First-principles data

crystal  space group  method  remark  electron effective mass m* [m_e]
strontium metaniobate  C2/m  AM05  -  1.08
GaSnO₃  P3̄1m  HSE06  -  0.25
ordered Mg₀.₈Zn₀.₂Te  I4̄m2  PBEsol  -  0.16
RbMg₄P₃  P4/mmm  r2SCAN+D4  -  0.39
CsRbSe  P4/nmm  sX-LDA  -  0.27
HfZrN₂O  I4mm  r2SCAN  doubtful  0.36
RbKTl2Cl4  P2/m  mBEEF  -  0.57
Rb2CaBr2I2  I4/mmm  PBEsol  -  0.32
CaAgPO₄  I4̄  HSE06  -  0.57
ordered In₀.₈Al₀.₂As₀.₈Sb₀.₂  R3m  r2SCAN+D4  doubtful: the gap is so narrow that the bands may be inverted  0.02
InAl2P2Sb  I-4m2  PBEsol  -  0.19
ordered Cs₀.₅Rb₀.₅ZnAs  P3̄m1  r2SCAN  -  0.08
ordered In₀.₇₅Ga₀.₂₅S  R3m  LDA  -  0.13
Ag₂CuPS₄  I4̄  HSE12  -  0.25
CaZn₂SSe₂  I4̄m2  PBEsol  -  0.18
RbHgF  P4/nmm  PBEsol  -  0.17